Q: What does r2SCAN meta-GGA give for an O atom (bonded to 3 Ga; 2.98 Å from the defect) at an O vacancy (charge 0; the missing O was bonded to 1 In and 2 Ga; nearest metals Ga at 1.5 Å, Ga at 1.7 Å, In at 2.4 Å, In at 3.2 Å and Ga at 3.6 Å) in amorphous InGaZnO4 (cooled at 3 K/ps) (remark: not checked against measurements; a learned potential made the glass; with the core hole its sign may differ)?
A: The initial-state contribution to the O 1s binding energy shift from the average over O atoms in the defect-free film is 0.58 eV and the initial-state O 1s core-level binding energy shift relative to the same atom in the defect-free structure is -0.24 eV.